Compound, System, Theory, Remark, Thermodynamically stable charge state with the Fermi level at the Si valence band maximum [e], q at E_F = E_CBM of Si [e]
"B at the Si site with added H near the SiO₂/Si(001) interface, interface structure 3", 3.5 Å into the Si from interface 1, TASK, one site in one model; shallow levels aren't counted, 0.00, -1